Q: What does a mean-field microkinetic model on rev-vdW-DF2 (worse than guessing on published processes) give for the RhCp(C2H4)2/H₂O thermal ALD process for Rh on Rh(111) (doses: 10 Pa for 2 s then 100 Pa for 10 s, with 5 s purges) (remark: this model missed its lab check; the model has no sink for the precursor's carbon, so any that stays limits growth; self-limited growth)?
A: The net growth per cycle (GPC) of Rh at 400 °C is 2.6 atoms/nm².